Calculated properties

| compound | symmetry | case | theory | remark | result |
|---|---|---|---|---|---|
| FeFrF$_6$ | No. 166 | - | r2SCAN+SOC | - | magnetic moment 0.37 μB per atom |
| Al$_6$TaV | No. 123 | - | PBEsol | doubtful: the average over energy may be far from the value at the Fermi level itself, and can even change the other way | density of states within about 0.2 eV of the Fermi level 0.189 states/eV per atom |
| AlSiP | No. 160 | - | r2SCAN | - | bulk modulus 91 GPa |
| CuRuO$_3$ | No. 47 | - | MACE-MPA-0 (machine-learned potential) | - | formation energy -0.82 eV per atom |
| Ga$_6$RuFe | No. 31 | - | HLE17 | - | electron effective mass 1.12 electron masses |
| Cs2MgH4 | I4/mmm | -1.2% biaxial strain in the (100) plane | HISS | - | calculated smallest direct gap 4.692 eV |
| Ga$_7$PAs$_6$ | No. 160 | - | LDA | doubtful: it includes the strain energy of another functional's geometry | formation energy -0.32 eV per atom |
| AgTiZr | No. 107 | - | LDA | - | density of states within about 0.2 eV of the Fermi level 0.771 states/eV per atom; mean Fermi velocity 3.164 10⁵ m/s |
| AlInPSb | No. 160 | -2.4% biaxial strain in the (0001) plane | vdW-DF-C09 | - | density of states within about 0.2 eV of the Fermi level 0.107 states/eV per atom |
| GaPtTa | No. 194 | - | r2SCAN+rVV10 | - | volume 15.6 Å³ per atom |
| BaCd2AgSi | I4mm | - | PBEsol | - | density of states within about 0.2 eV of the Fermi level 0.366 states/eV per atom; shear modulus (Hill average) 29.53 GPa; Young's modulus (Hill average) 76.00 GPa; elastic constant C11 103.8 GPa; elastic constant C12 23.15 GPa; elastic constant C13 46.90 GPa |
| NbCuF$_6$ | No. 225 | - | PBEsol | - | lowest optical phonon at the zone centre (negative if imaginary) -66.05 cm⁻¹; birefringence (extraordinary less ordinary index) 0.000 |